{"formula": "Hf4Ni4SnGe3", "sg": "P-43m", "xc": "PET-OMAD-S (machine-learned potential)", "shear modulus (VRH average) [GPa]": 73.90, "VRH Young's modulus [GPa]": 188.6, "frequency of the highest optical mode at Γ in the computed cell [cm^-1]": 255.6, "ΔE_mix vs. F-43m HfNiSn and F-43m HfNiGe [meV/atom]": 18.54, "Poisson's ratio νH in the Hill approximation": 0.276, "longitudinal wave speed cL in a polycrystal [km s⁻¹]": 4.742}